Simulation summary

We ran r2SCAN+rVV10 on Cl2 adsorbed on fluorinated bixbyite In2O3(111), with 3.4 bridging F per nm² (coverage 0.56 per nm², intact) and found that its deformation energy of the surface is 0.05 eV, its deformation energy of the adsorbate is 0.01 eV, its interaction energy of the deformed adsorbate and surface is -0.73 eV, its nonlocal dispersion term of the adsorption energy is -0.23 eV, its zero-point energy change on adsorption is 0.02 eV and its highest harmonic wavenumber of the adsorbate is 484 cm-1.
When MoO2Cl2 adsorbed on TiN(111), with a full layer of F in the places of the next N (coverage 1.08 per nm², intact) is calculated with r2SCAN+rVV10 (remark: partly dissociated, with a bond stretched by over 18%; an idealized termination; at best metastable, as a reacted form is lower in r2SCAN+rVV10; a bond of the surface opens), the deformation energy of the surface is 2.42 eV, the deformation energy of the adsorbate is 2.40 eV, the interaction energy of the deformed adsorbate and surface is -5.61 eV, the nonlocal dispersion term of the adsorption energy is -0.48 eV, the zero-point energy change on adsorption is 0.03 eV and the highest harmonic wavenumber of the adsorbate is 1044 cm-1.
When hexafluoroacetylacetone (enol) adsorbed on amorphous Al2O3 with 7.2 F per nm² (coverage 0.90 per nm², intact) is calculated with r2SCAN+rVV10 (remark: one small patch, and a learned potential made the glass; the surface is metastable, as it has a lower form), the deformation energy of the surface is 0.65 eV, the deformation energy of the adsorbate is 0.54 eV, the interaction energy of the deformed adsorbate and surface is -2.69 eV and the nonlocal dispersion term of the adsorption energy is -0.44 eV.
When acetylacetone (enol) adsorbed on β-Si3N4(0001) with 6.0 Si-H and 6.0 NH per nm² (coverage 0.67 per nm², intact) is calculated with r2SCAN+rVV10, the deformation energy of the surface is 0.02 eV, the deformation energy of the adsorbate is 0.01 eV, the interaction energy of the deformed adsorbate and surface is -0.60 eV and the nonlocal dispersion term of the adsorption energy is -0.32 eV.
When SiH3(NMe2) adsorbed on bare WC(0001), ending in W (coverage 1.14 per nm², intact) is calculated with r2SCAN+rVV10, the deformation energy of the surface is 0.14 eV, the deformation energy of the adsorbate is 1.83 eV, the interaction energy of the deformed adsorbate and surface is -5.62 eV and the nonlocal dispersion term of the adsorption energy is -0.60 eV.
We ran r2SCAN+rVV10 on Zr(NMe2)4 adsorbed on aminated monoclinic HfO2(001), with 3.8 bridging NH2 and 3.8 bridging OH per nm² (coverage 0.95 per nm², intact) (remark: partly dissociated, with a bond stretched by over 18%; the surface is metastable, as it has a lower form) and found that its deformation energy of the surface is 1.04 eV, its deformation energy of the adsorbate is 2.60 eV, its interaction energy of the deformed adsorbate and surface is -5.18 eV and its nonlocal dispersion term of the adsorption energy is -1.14 eV.
We ran r2SCAN+rVV10 on N2 adsorbed on the bare (111) facet of Ni (coverage 1.20 per nm², intact) and found that its deformation energy of the surface is 0.10 eV, its deformation energy of the adsorbate is 0.02 eV, its interaction energy of the deformed adsorbate and surface is -0.69 eV, its nonlocal dispersion term of the adsorption energy is -0.15 eV, its zero-point energy change on adsorption is 0.05 eV and its highest harmonic wavenumber of the adsorbate is 2237 cm-1.
We ran r2SCAN+rVV10 on EtOH adsorbed on bare Si(111), with adatoms and rest atoms (2×2) (coverage 0.65 per nm², intact) and found that its deformation energy of the surface is 0.06 eV, its deformation energy of the adsorbate is 0.07 eV, its interaction energy of the deformed adsorbate and surface is -0.80 eV and its nonlocal dispersion term of the adsorption energy is -0.18 eV.
When Zr(NEtMe)4 adsorbed on fluorinated bixbyite Y2O3(111), with 3.1 bridging F per nm² (coverage 0.52 per nm², intact) is calculated with r2SCAN+rVV10, the deformation energy of the surface is 0.59 eV, the deformation energy of the adsorbate is 1.78 eV, the interaction energy of the deformed adsorbate and surface is -4.80 eV and the nonlocal dispersion term of the adsorption energy is -1.09 eV.
When CO adsorbed on As-S dimer-terminated GaAs(100)-(2×2) (coverage 0.78 per nm², intact) is calculated with r2SCAN+rVV10 (remark: a bond of the surface opens), the deformation energy of the surface is 0.98 eV, the deformation energy of the adsorbate is 0.02 eV, the interaction energy of the deformed adsorbate and surface is -1.32 eV, the nonlocal dispersion term of the adsorption energy is -0.13 eV, the zero-point energy change on adsorption is 0.07 eV and the highest harmonic wavenumber of the adsorbate is 2022 cm-1.
When SiMe4 adsorbed on bare Cu(100) (coverage 0.99 per nm², intact) is calculated with r2SCAN+rVV10, the deformation energy of the surface is 0.00 eV, the deformation energy of the adsorbate is 0.01 eV, the interaction energy of the deformed adsorbate and surface is -0.51 eV and the nonlocal dispersion term of the adsorption energy is -0.34 eV.
When SiH2(NEt2)2 adsorbed on Ge(100)-(2×1), with one OH and one H on each dimer, and every OH on the same side of the row (coverage 0.39 per nm², intact) is calculated with r2SCAN+rVV10 (remark: at best metastable, as a reacted form is lower in r2SCAN+rVV10), the deformation energy of the surface is 0.13 eV, the deformation energy of the adsorbate is 0.07 eV, the interaction energy of the deformed adsorbate and surface is -1.05 eV and the nonlocal dispersion term of the adsorption energy is -0.53 eV.
When enol-form hfacH on a clean Al(111) surface (coverage 0.91 per nm², intact) is calculated with r2SCAN+rVV10, the deformation energy of the surface is 0.27 eV, the deformation energy of the adsorbate is 3.36 eV, the interaction energy of the deformed adsorbate and surface is -5.43 eV and the nonlocal dispersion term of the adsorption energy is -0.48 eV.
When HNMe2 adsorbed on α-cristobalite SiO2(101) with 4.9 Si-H per nm² (coverage 0.61 per nm², intact) is calculated with r2SCAN+rVV10, the deformation energy of the surface is 0.54 eV, the deformation energy of the adsorbate is 0.01 eV, the interaction energy of the deformed adsorbate and surface is -0.98 eV and the nonlocal dispersion term of the adsorption energy is -0.21 eV.
We ran r2SCAN+rVV10 on dicobalt hexacarbonyl tert-butylacetylene adsorbed on bare rutile TiO2(110) (coverage 0.65 per nm², intact) and found that its deformation energy of the surface is 0.12 eV, its deformation energy of the adsorbate is 0.06 eV, its interaction energy of the deformed adsorbate and surface is -1.47 eV and its nonlocal dispersion term of the adsorption energy is -0.67 eV.
We ran r2SCAN+rVV10 on EtSH adsorbed on AlN(10-10), with one NH2 on each top Al and one H on each top N (coverage 1.08 per nm², intact) and found that its deformation energy of the surface is 0.02 eV, its deformation energy of the adsorbate is 0.01 eV, its interaction energy of the deformed adsorbate and surface is -0.50 eV and its nonlocal dispersion term of the adsorption energy is -0.24 eV.